First-principles data

[HSE06] AgCl6RbSn in P312, trigonal: formation energy = -1.21 eV/atom
[r2SCAN] Cu2Sb in Fm-3m: density = 7.580 g/cm³, mean distance to the nearest neighbour = 2.606 Å, lattice constant a = 6.019 Å, mean distance from the Cu site to its 4 nearest neighbours = 2.606 Å [experiment: Cu2Sb (cuprostibite, P4/nmm): density 8.42 g/cm³ (calculated from cell, natural mineral, X-ray)]
[r2SCAN] hcp In: density of states within about 0.4 eV of the Fermi level = 0.455 states/eV per atom, highest zone-centre vibration of the computed cell = 110.6 cm⁻¹
[HSE06] LaPtSi in I41md, tetragonal, -1% biaxial strain in the (001) plane: lowest optical phonon at the zone centre (negative if imaginary) = 68.53 cm⁻¹
[PBEsol] F6SSr in C2, monoclinic: calculated smallest direct gap = 4.539 eV
[rVV10] HfSnS2Te2 in P-3m1 (remark: without LO-TO splitting): highest zone-center phonon = 293 cm-1
[LAK] HfSiC2 in R3m: volume = 13.3 Å³/atom
[PBEsol] Bi2In4SbSe in I-42m, tetragonal: calculated band gap = 0.00 eV
[PET-MAD-S 1.6 (machine-learned potential)] Mo8W in I4/mmm, tetragonal, +1.2% biaxial strain in the (100) plane: volume = 16.1 Å³/atom
[PBEsol] Rb2PbCd2Se4 in C2/m: volume = 30.4 Å³/atom
[r2SCAN] Ti2PtNiCu2Al2 in P-4m2: lattice constant a = 4.222 Å, lattice constant c = 6.101 Å, density = 8.100 g/cm³, mean distance to the nearest neighbour = 2.583 Å
[GW (G₀W₀@HSE06)] chalcopyrite AlCuSe2 in I-42d, tetragonal: calculated band gap = 2.37 eV [experiment: band gap 2.67 eV (direct)]
[HSE06] PbCd4Se5 in Imm2, +5.4% shear strain between [100] and [010]: calculated smallest direct gap = 2.156 eV, energy relative to the unstrained cell = 2.041 meV/atom, shear stress = 0.393 GPa
[HSE03] AlFeH6 in R-3, rhombohedral: lowest optical phonon at the zone centre (negative if imaginary) = 220.5 cm⁻¹
[r²SCAN+D3(BJ)] Mg2O6SnTi in R3, rhombohedral: static dielectric constant = 13.8
[PET-OMat-S (machine-learned potential)] AgAl2NiRu in I4mm, tetragonal, +2.25% biaxial strain in the (001) plane, other dimensions held: energy relative to the unstrained cell = 13.73 meV/atom, mean in-plane stress, positive in tension = 6.698 GPa
[HSE06] FeNiSi2 in P4/mmm, tetragonal: magnetic moment = 0.40 μB/atom
[PET-OMat-S (machine-learned potential)] Al3PdZr2 in R-3m, rhombohedral (remark: without LO-TO splitting): highest zone-center phonon = 440 cm-1
[r2SCAN] CsRbZnSe in F-43m, on the lattice of CsRbZnTe: lowest optical phonon at the zone centre (negative if imaginary) = 29.37 cm⁻¹, mean electronic relative permittivity = 5.363, long-wavelength refractive index (mean over directions) = 2.316, birefringence (extraordinary less ordinary index) = 0.000
[r2SCAN] Mg2CdZnO4 in P-4m2, at 8 GPa: change in volume = -5.422 %
[optB88-vdW] Rh2AgIn in P4/mmm: density of states within about 0.2 eV of the Fermi level = 1.102 states/eV per atom, mean Fermi velocity = 3.080 10⁵ m/s
[r2SCAN] In2Mg2O5 in R3m, rhombohedral, +3% uniaxial strain along [0001]: energy relative to the unstrained cell = 6.169 meV/atom, uniaxial stress, positive in tension = 5.121 GPa
[BEEF-vdW] Pb3Hg2SSe4 in R3m: volume = 36.5 Å³/atom
[r2SCAN] AuCa2Pd in Amm2, orthorhombic: density = 6.558 g/cm³, mean distance to the nearest neighbour = 2.929 Å, lattice constant a = 4.428 Å, lattice constant b = 4.021 Å, lattice constant c = 10.91 Å, mean distance from the Pd site to its 9 nearest neighbours = 3.017 Å
[HSE06] Ta2P2TeSe in C2: volume = 18.3 Å³/atom
[r2SCAN] Cs2AgRhF6 in Fm-3m, on the lattice of Cs2KRhF6: mean distance to the nearest neighbour = 2.306 Å, mean distance from the Ag site to its 6 nearest neighbours = 2.514 Å
[WC] CuGa5Hf in P4/mmm, tetragonal: volume = 16.6 Å³/atom
[LDA] Nb2Au in P4/nmm: density of states within about 0.2 eV of the Fermi level = 0.835 states/eV per atom
[PET-OMat-S (machine-learned potential)] Al3Ba2Ge4Ni in C222, orthorhombic (remark: doubtful: the cell and its end members may not have kept one structure): energy of mixing from BaAl2Ge2 and BaNi2Ge2 in the I4/mmm structure = 6.867 meV/atom
[MACE-MPA-0 (machine-learned potential)] Ca2HfN4Ta in P2/m, monoclinic: shear modulus (Hill average) = 122.9 GPa, Young's modulus (Hill average) = 297.6 GPa, Poisson's ratio (Hill average) = 0.211, longitudinal speed of sound in a polycrystal = 6.426 km/s, transverse speed of sound in a polycrystal = 3.889 km/s, elastic Debye temperature = 549.0 K
[r²SCAN+SOC] PbSi5Sn2 in P-42m, tetragonal: volume = 25.7 Å³/atom
[vdW-DF-cx] YAlO3 in Pmc21 (remark: doubtful): hole mass (harmonic mean over directions) = 1.469 m_e